Computed values

* substitutional La on the Hf site with a paired O vacancy at the 180° domain boundary on the (010) plane in polar Pca2₁ HfO2, with the tetragonal pattern reversed and the polar layers in register, which is locally Pbca, charge +1, defect at (0, 0, 0) and (0.25, -0.25, 0.25) of the non-polar parent's cell, 3-fold O site, one defect per 53 Å² of wall: r²SCAN on r²SCAN+rVV10 geometries (remark: not checked against measurements; the defect's form is only metastable; uncorrected for its images' field, which can attract the wall) binding energy between defect and domain wall, Eb > 0 for attraction 0.068 eV, unsigned energy difference of the defect between the two domains 0.001 eV
* B-Ta2O5 [C2/c], Sn on Ta's site: r²SCAN with HSE06 band edges (remark: the host's gap is unsure; the carriers probably lie mostly on the host's atoms; this method missed its lab check) (0/1-) defect level above the top of the valence band 0.93 eV, (0/1-) defect level below the bottom of the conduction band 3.81 eV